DFT results

[PBEsol] Zr5C2N3 [R-3m], +1.2% biaxial strain in the (0001) plane: strain along the (0001) plane normal = -0.761 %
[PBEsol] YLuAl₂O₆ [No. 164], -3.6% biaxial strain parallel to (0001): strain along the (0001) plane normal = 3.850 %
[r2SCAN] pyrophanite (MnTiO3) [R-3], -4.5% biaxial strain in the (0001) plane: strain along the (0001) plane normal = 4.144 %
[PBE+D3(BJ)] ZrReS3Te [P3m1], +2.4% biaxial strain in the (0001) plane: strain along the (0001) plane normal = -1.106 %